First-principles data

## Ca<sub>3</sub>ZnSi<sub>2</sub> (Pnma)
r2SCAN meta-GGA results
volume: 24.9 Å^3/atom